First-principles data

| Formula | Symmetry | System | Theory | Result |
|---|---|---|---|---|
| Na4In2PSb | Amm2 | on the lattice of Na4Ag2PSb | r2SCAN+SOC | electronic DOS in a window of about ±0.2 eV centered on the Fermi energy 0.480 states/eV per atom |
| InGaSb₂Se₂Te₄ | Pm | - | r2SCAN+D3(BJ) | a-axis length 7.167 angstrom; unit-cell edge length b 4.050 angstrom; lattice constant c 10.19 angstrom; density 6.272 g/cm3; mean nearest-neighbour distance 2.786 angstrom; angle β between the conventional lattice vectors a and c 101.0 deg |